crystal & space group & method & result \\
\hline
lanarkite-type Pb$_{2}$O(SeO$_{4}$) & - & r²SCAN+SOC & valence spin splitting 0.00 meV; valence spin splitting coefficient α 0.00 eV Å; conduction spin splitting 0.00 meV; conduction spin splitting coefficient α 0.00 eV Å \\
C$_{5}$H$_{6}$N$_{10}$O & P$\bar{1}$ & r²SCAN+SOC & valence spin splitting 0.00 meV; valence spin splitting coefficient α 0.00 eV Å; conduction spin splitting 0.00 meV; conduction spin splitting coefficient α 0.00 eV Å \\
MgHfSe3 & Cmc21 & r²SCAN+SOC & valence spin splitting 10 meV; conduction spin splitting 10 meV \\
Li3BiS3 & R-3 & r²SCAN+SOC & valence spin splitting 0.00 meV; valence spin splitting coefficient α 0.00 eV Å; conduction spin splitting 0.00 meV; conduction spin splitting coefficient α 0.00 eV Å \\